DFT results

PBEsol+DMFT predicts that CuCo₇Nb₃Ti (R3m) has a largest local d moment surviving at long times in the paramagnet of 0.259 μB, a highest instantaneous on-site magnetic moment of the d electrons of 1.761 μB and a mass enhancement factor of 1.373.
PBEsol+DMFT gives FeRh4AuGa2 (P4/mmm) (+3% biaxial strain in the (001) plane, other dimensions held) a largest local d moment surviving at long times in the paramagnet of 2.963 μB and a highest instantaneous on-site magnetic moment of the d electrons of 3.103 μB.
PBEsol+DMFT gives PtNb (P4/nmm) a largest local d moment surviving at long times in the paramagnet of 0.082 μB, a highest instantaneous on-site magnetic moment of the d electrons of 1.723 μB and a mass enhancement factor of 1.086.
PBEsol+DMFT gives Al₂RuSr (Cmcm) a largest local d moment surviving at long times in the paramagnet of 0.087 μB, a highest instantaneous on-site magnetic moment of the d electrons of 1.351 μB and a mass enhancement factor of 1.069.
PBEsol+DMFT gives HgMn₄O₅ (I4/m) (keeping the Cd₄HgO₅ lattice) a largest local d moment surviving at long times in the paramagnet of 4.750 μB and a highest instantaneous on-site magnetic moment of the d electrons of 4.779 μB.
PBEsol+DMFT predicts that orthorhombic strontium molybdate(IV) ((001)-plane biaxial strain: +0.8%) has a largest local d moment surviving at long times in the paramagnet of 0.500 μB, a highest instantaneous on-site magnetic moment of the d electrons of 1.767 μB and a mass enhancement factor of 1.523.
PBEsol+DMFT gives VNaCs₂I₆ (P3̄m1) (strained +1.5% in shear between [11̄00] and [0001]) a largest local d moment surviving at long times in the paramagnet of 2.178 μB and a highest instantaneous on-site magnetic moment of the d electrons of 2.431 μB.
PBEsol+DMFT predicts that Pd₂Ta₃ (I4/mmm) ((100)-plane biaxial strain: -3%) has a largest local d moment surviving at long times in the paramagnet of 0.000 μB, a highest instantaneous on-site magnetic moment of the d electrons of 0.800 μB and a mass enhancement factor of 1.007.
PBEsol+DMFT gives Co₂Fe₅ (C2/m) (under uniaxial strain of +1.5% in the [010] direction) a largest local d moment surviving at long times in the paramagnet of 2.001 μB and a highest instantaneous on-site magnetic moment of the d electrons of 2.454 μB.
PBEsol+DMFT gives ZnMn₃Ge₂ (P6/mmm) (keeping the Mn₃SnGe₂ lattice) a largest local d moment surviving at long times in the paramagnet of 2.309 μB and a highest instantaneous on-site magnetic moment of the d electrons of 2.804 μB.
PBEsol+DMFT gives FeCo2Ge4 (C2/m) (+2.4% biaxial strain in the (001) plane, other dimensions held) a largest local d moment surviving at long times in the paramagnet of 0.405 μB, a highest instantaneous on-site magnetic moment of the d electrons of 1.696 μB and a mass enhancement factor of 1.624.
PBEsol+DMFT gives cesium manganese trichloride (Pm3̄m) ((001)-plane biaxial strain: -3%) a largest local d moment surviving at long times in the paramagnet of 4.828 μB and a highest instantaneous on-site magnetic moment of the d electrons of 4.845 μB.
PBEsol+DMFT predicts that BiNiLaBaO₆ (Cm) has a largest local d moment surviving at long times in the paramagnet of 0.237 μB, a highest instantaneous on-site magnetic moment of the d electrons of 1.291 μB and a mass enhancement factor of 1.530.
PBEsol+DMFT predicts that TaNbZn6 (P4/mmm) has a largest local d moment surviving at long times in the paramagnet of 0.143 μB, a highest instantaneous on-site magnetic moment of the d electrons of 1.769 μB and a mass enhancement factor of 1.066.
PBEsol+DMFT gives TaCu₂ScO₆ (R3) a largest local d moment surviving at long times in the paramagnet of 0.913 μB and a highest instantaneous on-site magnetic moment of the d electrons of 0.968 μB.
PBEsol+DMFT predicts that Fe₂HfGe (Fm3̄m) has a largest local d moment surviving at long times in the paramagnet of 0.074 μB and a highest instantaneous on-site magnetic moment of the d electrons of 1.632 μB.